Calculated properties

formula & symmetry & case & functional & remark & defect formation enthalpy ΔH$_f$ [eV] \\
\hline
Ge7Si & P21/m & neutral Si-on-Ge antisite (site 5 of 7), 64-atom cell, Ge-rich & PET-OMat-S (machine-learned potential) & - & 0.0 \\
Ta$_5$Cu$_4$Ge$_4$ & P-1 & neutral tantalum on the copper site, 26-atom cell, from the pure elements & r2SCAN meta-GGA & - & 1.5 \\
CsK$_2$Br$_3$ & Immm & neutral bromine vacancy (site 2 of 2), 30-atom cell, from the pure elements & SOGGA11 & doubtful: it includes the strain energy of another functional's geometry & 3.9 \\
Mo$_2$IrRh & Pmm2 & neutral rhodium on the molybdenum site (site 1 of 2), 32-atom cell, from the pure elements & HSE06 hybrid DFT & doubtful: it includes the strain energy of another functional's geometry & -0.3 \\